When the initial uptake of HfCl4 after the inhibitor bis(dimethylamino)dimethylsilane (100 Pa; a full layer wherever it stays) on clean (001) surface of C54-phase TiSi2 compared with an amorphous SiO2 surface bearing 4.1 OH/nm² (precursor at 10 Pa) is calculated with transition-state theory on optB88-vdW//r2SCAN+rVV10 (no better than guessing on published processes) (remark: r2SCAN+rVV10 missed its lab check on sticking probabilities; first steps on ideal surfaces, not a film's selectivity; one patch of a glass that a learned potential made; the slab has a lower form; this approach missed its lab check on selectivity; uptake on SiO2 is rough; uptake on TiSi2(001) may be too high), the base-10 logarithm of the TiSi2(001)-to-SiO2 uptake rate ratio at 150 °C is -2.0, the base-10 logarithm of the TiSi2(001)-to-SiO2 uptake rate ratio at 250 °C is 0.4 and the base-10 logarithm of the TiSi2(001)-to-SiO2 uptake rate ratio at 350 °C is 0.9.